Calculated properties

compound & space group & system & functional & shortest Rh–Se bond length, q = +2 [Å] & Rh displacement from the ideal lattice site, charge state +2 [Å] & shortest Rh–Se bond length, q = +1 [Å] & Rh displacement from the ideal lattice site, charge state +1 [Å] & shortest Rh–Se bond length, q = 0 [Å] & Rh displacement from the ideal lattice site, charge state 0 [Å] \\
\hline
zinc-blende ZnSe & F$\bar{4}$3m, #216 & Rh$_{Zn}$ & DFT-r2SCAN & 2.41 & 0.00 & 2.44 & 0.04 & 2.51 & 0.04 \\